Calculated properties

With r2SCAN+rVV10, we obtain for AlGe10Si in P1 (distant dopant pair) (remark: doubtful: it includes the strain energy of another functional's geometry) an interaction energy of the pair (negative for attraction) of 0.129 eV.
With PET-OMAD-S (machine-learned potential), we obtain for CdPd7Si4 in Cm (far pair) (remark: doubtful: the cells may differ in a second way, such as a distortion that only some of them made, so their differences needn't come from the stated change) an interaction energy of the pair (negative for attraction) of -0.784 eV.
With PBEsol, we obtain for Y4Sc2In2SN7 in I4mm (pair arrangement: intermediate) (remark: doubtful) an interaction energy of the pair (negative for attraction) of 1.002 eV.
Calculations on Al7SnSe6S2 in Cm (pair arrangement: intermediate) with rev-vdW-DF2 (remark: doubtful: it includes the strain energy of another functional's geometry) yield an interaction energy of the pair (negative for attraction) of -0.173 eV.
Calculations on Si6ON7 in P1 (distant dopant pair) with PBE yield an interaction energy of the pair (negative for attraction) of -2.019 eV.
With PET-MAD-S 1.6 (machine-learned potential), we obtain for B2Si13Sn15 in P1 (middle pair) an interaction energy of the pair (negative for attraction) of -0.119 eV.
With LDA, we obtain for Sn3Si15Ge16Sb2 in Cm (pair arrangement: intermediate) (remark: doubtful: it includes the strain energy of another functional's geometry) an interaction energy of the pair (negative for attraction) of -0.053 eV.
With PBEsol, we obtain for Si6CN7 in Pm (middle pair) an interaction energy of the pair (negative for attraction) of -0.100 eV.
Calculations on GaAl6SiAs8 in Pmm2 (distant dopant pair) with PBE+D3(BJ) (remark: doubtful: it includes the strain energy of another functional's geometry) yield an interaction energy of the pair (negative for attraction) of -0.275 eV.
Calculations on ordered GaSb0.125As0.875 in Fmm2 (dopants on nearby sites) with PBE yield an interaction energy of the pair (negative for attraction) of -0.038 eV.
Calculations on Hf2Sn6PS15 in Cm (distant dopant pair) with SevenNet-l3i5+D3(BJ) (machine-learned potential) yield an interaction energy of the pair (negative for attraction) of 0.271 eV.
Calculations on Y2TaNbO7N in P1 (close pair) with CHGNet 0.3.0 (machine-learned potential) yield an interaction energy of the pair (negative for attraction) of -0.840 eV.
With optB88-vdW, we obtain for Hg6S5I in P1 (dopants on nearby sites) (remark: doubtful: it includes the strain energy of another functional's geometry) an interaction energy of the pair (negative for attraction) of 1.201 eV.
Calculations on Sn6Al2Si13Ge21 in Cm (dopants on nearby sites) with PET-OMat-S (machine-learned potential) yield an interaction energy of the pair (negative for attraction) of 0.215 eV.
Calculations on AgCu7PbN3 in Cm (pair arrangement: intermediate) with PBE (remark: doubtful: it includes the strain energy of another functional's geometry) yield an interaction energy of the pair (negative for attraction) of -0.945 eV.
Calculations on Sc8Al7Au in Cmmm (middle pair) with CHGNet 0.3.0 (machine-learned potential) yield an interaction energy of the pair (negative for attraction) of 0.020 eV.